r2SCAN gives the (11$\bar{2}$0) MgSc$_4$AgZn$_2$ surface (R$\bar{3}$m) (7.2 Å film) a work function of 3.91 eV.
rVV10 gives substitutional tantalum on the zirconium site ($\mathrm{Ta_{Zr}}$) (next to 4 S and 2 Se) in ZrSSe (Pm) (1 in 8) (remark: doubtful: the moment doesn't fit the electron count, so bands are partly filled on this k-mesh) a net magnetic moment of the simulation cell (spin only) of 0.629 μB and a largest single-site spin moment (m$_{max}$) of 0.204 μB.